Computed values

## Zn2NiTa2O8 (space group C2/c)
an independent-particle absorption spectrum (r²SCAN, shifted to HSE06's gap) results
calculated absorption onset offset E_onset − E_g: 0.45 eV
Δn at 589 nm: 0.030
589 nm refractive index: 2.05

## ordered CdTe0.2S0.8 (space group I-4m2)
an independent-particle absorption spectrum (r²SCAN, shifted to HSE06's gap) results
calculated absorption onset offset E_onset − E_g: 0.12 eV
Δn at 589 nm: 0.147
589 nm refractive index: 2.58